We ran DFT-r2SCAN on W5B2C3 [P-6m2, #187] and found that its theoretical density is 15.02 g/cm³, its energy relative to competing phases is 218 meV per atom, its cohesive energy is 7.55 eV/atom and its electronic density of states at the Fermi level N(E_F) is 0.35 per eV per atom. We ran DFT-r2SCAN on ε-Fe3Ge and found that its theoretical density is 8.13 g/cm³, its energy relative to competing phases is 37 meV per atom, its cohesive energy is 4.51 eV/atom and its electronic density of states at the Fermi level N(E_F) is 0.53 per eV per atom.